Ti at the Σ5 (310)[001] symmetric tilt grain boundary in bcc Mo, one solute atom per 0.78 nm² | DFT-r2SCAN (remark: not checked against measurements) | segregation energy to the free surface, referenced to a substitutional solute in bulk Mo, most favourable site on either fracture surface (negative favours segregation): -0.32 eV
methylated amorphous SiO2 (a model of SiOCH), with 2.8 Si-CH3 and 1.4 OH per nm², pentakis(dimethylamido)tantalum adsorbed, 1.45 nm² cell | optB88-vdW//r²SCAN+rVV10 (remark: not checked against measurements; one patch of a glass that a learned potential made; the slab may have a lower form) | molecular adsorption energy (negative if bound): -1.21 eV
wurtzite GaN, Cr$_{\mathrm{i}}$ | DFT-r2SCAN (remark: a lower state may be missing) | no. of unpaired e⁻ (charge +3): 3 | no. of unpaired e⁻ (charge +2): 4 | no. of unpaired e⁻ (charge +1): 5 | no. of unpaired e⁻ (charge 0): 4 | Cr local moment for q = +3 (PAW sphere): 2.48 μ_B | Cr local moment for q = +2 (PAW sphere): 3.09 μ_B
gaseous MoCl4, name: molybdenum tetrachloride | ωB97X-D3(BJ) | zero-point energy E$_{ZP}$: 0.140 eV | harmonic wavenumber of the lowest-frequency vibration: 95 cm⁻¹ | highest harmonic frequency: 452 cm⁻¹
amorphous In-Ga-Zn oxide (In:Ga:Zn = 3:2:1), Zn atom (bonded to 4 O; 3.24 Å from the defect) at interstitial H (charge +1; as a hydroxyl; nearest metals In at 2.6 Å, Ga at 2.6 Å, In at 2.8 Å, In at 3.1 Å and In at 3.1 Å) | LAK on r²SCAN geometries (remark: such values missed their lab check; a learned potential made the glass; includes a lasting rearrangement of the glass) | nuclear quadrupole coupling constant C_Q of ⁶⁷Zn: 18.4 MHz
amorphous hydrogenated silicon with 10 at.% hydrogen content (simulated as H$_{12}$Si$_{108}$), reaction Si-H + H2O → Si-OH + H2 of one molecule with one Si-H bond, at one 1.5 Å bond picked for a low transition state, with the attacked Si bonded to H at 1.50, Si at 2.30, Si at 2.32 and Si at 2.32 Å, and the leaving H to 1 Si, in the product | r²SCAN+rVV10 (remark: a learned potential made the glass) | net Bader charge of the silicon atom under attack: 1.03 e | atoms-in-molecules (AIM) net charge of the molecule's oxygen: -1.47 e
C (Fd-3m), Hf on C's site, net spin 0 μB at charge 0 and 1 μB at charge -1 | HISS (remark: this method missed its lab check) | (0/-) defect level above the top of the valence band: 5.53 eV | (0/-) defect level below the bottom of the conduction band: 0.49 eV
gas-phase ion-pair formation e⁻ + PH(NHMe)2 → PH(NHMe)⁻ + NHMe⁺ (rearranged) + e⁻ | PBE0-D3(BJ)//ωB97X-D3(BJ) (remark: not checked against measurements) | thermodynamic threshold energy at 0 K: 8.55 eV
a-Al$_{2}$O$_{3}$/a-InGaZn$_{4}$O$_{7}$ interface with a nearby oxygen vacancy, 3.0 Å into the amorphous Al2O3 from interface 1, at a site bonded to 3 Al, Fermi level at the VBM of amorphous InGaZn4O7, against O2 molecules | DFT-HSE06 (remark: one site in one model; the defect moves or rebonds away from this site; not converged with the cell's size; a lower structure may be missing; not checked against measurements) | formation energy of the +2 charge state: -0.76 eV
NiAl intermetallic (Pm$\bar{3}$m, cubic), off-center substitutional F at the Al site | RPBE + defect scattering theory (remark: not checked against measurements) | dilute-limit defect resistivity per at.%: 10.7 μΩ cm per at.%
hydroxylated monoclinic HfO$_{2}$(001) surface (7.6 bridging OH/nm²), Hf atom (in C6H16HfN2; bonded to 2 N, and to 3 O of the surface) of the adsorbed product of the step O-H* + O-Hf(NEtMe)3* → (O)2Hf(NEtMe)2* + HNEtMe (earlier: Hf(NEtMe)4 binds at O-H and loses NEtMe as HNEtMe), coverage 0.95 per nm² | HSE06 ΔSCF on r²SCAN+rVV10 geometries (remark: not checked against measurements; the product may have lower forms; less sure for a transition metal in a compound) | Hf 4f7/2 core-level shift with respect to Hf bound to 4 N in gas-phase TEMAH: 0.73 eV
free-standing rutile (P42/mnm) TiO$_{2}$(100) slab with 6 cation layers, 2×2 cell, with 3 H2O taken up on each face per 54 Å² cell | r²SCAN+rVV10 (remark: not checked against measurements; these methods wrongly put other TiO2 phases below rutile) | total energy referenced to the bulk P42/mnm rutile phase and isolated H$_{2}$O molecules (T = 0 K): 13.3 meV per cation
aqueous Si-Cl scission on post-halogen-etch Si (Si(SiH$_{3}$)$_{3}$-Cl cluster) with F⁻ as the attacking species, 6 further explicit waters, etchant at 1 mol/L, associative path | r²SCAN-D4/SMD//B3LYP-D4 (remark: this method missed its lab check; the change with temperature is unreliable; rough, as its top isn't a saddle) | log10 of the pseudo-first-order Eyring rate constant per bond in s⁻¹ at 80 °C and 1 mol/L etchant: 5.3
perovskite-type SrTiO$_{3}$ in which zinc replaces 1 of the strontium atoms in 8 formula units, stress-free, space group Amm2, pseudocubic axes a ≤ b ≤ c, single domain at 0 K and fixed strain | DFT-PBEsol (remark: the same calculation in r2SCAN+rVV10 missed its lab check; the cell is polar, so this may be a frozen ferroelectric's response; omits the quantum motion that keeps real SrTiO3 non-polar) | isotropic average of the static dielectric tensor: 109 | ε$_{s}$ along a: 230 | zero-frequency dielectric constant for E ∥ b: 48.3 | static ε$_{r}$ along c: 48.3
coherent rutile TiO$_{2}$/SiO$_{2}$ multilayer with periodic (100) stacking, 2 and 1 cation planes in turn, stress-free, space group Pnnm, the ideal rutile cell's axes, single domain at 0 K and fixed strain | DFT-PBEsol (remark: the same calculation in r2SCAN+rVV10 missed its lab check; undoped rutile TiO2 comes out much too soft) | dielectric constant κ normal to the layers, averaged over the field range ±1 MV/cm: 32.1 | field-induced out-of-plane polarization at 1 MV/cm: 2.76 μC cm⁻² | energy storage density at 1 MV/cm perpendicular to the layers: 1.37 J/cm³
Br-doped 2H-MoSe$_{2}$ (P63/mmc) with 1.56% of Se sites substituted (5.0×10²⁰ cm⁻³), bulk layered crystal, periodic array of neutral dopants, at the undoped r2SCAN+rVV10 lattice, no spin-orbit coupling | TASK on r²SCAN+rVV10 geometries (remark: not checked against measurements; its carriers are neither clearly free nor bound) | ΔE$_{VBM}$ (doped minus undoped, host cores aligned): -0.017 eV | Bloch spectral weight of the VB edge: 99 % | bromine character of the valence band edge: 0.1 % | VBM spin splitting (minority − majority): 0.028 eV